Simulation summary

At the DFT (PBEsol) level, Ba2MgN2 in I4/mmm shows a calculated VBM–CBM gap of 0.00 eV.

According to evGW0@r2SCAN, Zn3SSe2 in P3m1 has a calculated VBM–CBM gap of 2.83 eV.

At the HSE06+D3 level, Sb4TeSe3Cl4 in P3m1 (in the Sb4TeSe3Br4 lattice) shows a calculated VBM–CBM gap of 1.75 eV.

At the HISS level, higher manganese silicide Mn4Si7 (+1.6% strain along [001], no Poisson relaxation) shows a calculated VBM–CBM gap of 1.42 eV. Experiment gives unstrained Mn4Si7 (P-4c2) a band gap of 0.6 eV (from intrinsic conduction above 500 C, compositions MnSi1.73 to MnSi1.75).

According to PBEsol+SOC, AgZr2 in Cmmm has a calculated VBM–CBM gap of 0.00 eV.

According to hybrid DFT (HSE06), Pb2ZnO2Cl2 in C2/m (+3% biaxial strain in the (001) plane, other dimensions held) has a calculated VBM–CBM gap of 3.51 eV.

According to rSCAN, BaSrZr2O6 in Imm2 (+1% uniaxial strain along [100]) has a calculated VBM–CBM gap of 3.98 eV.

At the hybrid DFT (HSE06) level, orthorhombic perovskite MoSrO3 in Imma (biaxial ε_∥ = -1.6%, (001) plane) shows a calculated VBM–CBM gap of 0.00 eV.

At the HISS level, V2Er in P6/mmm shows a calculated VBM–CBM gap of 0.00 eV.

At the HSE12s level, SnGe3P4 in Pm shows a calculated VBM–CBM gap of 0.16 eV.

At the HSE06+D3(BJ) level, C22H12Te4 in P-1 shows a calculated VBM–CBM gap of 1.48 eV.

At the hybrid DFT (HSE06) level, Pb5GeSe3S3 in P4/mmm shows a calculated VBM–CBM gap of 0.69 eV.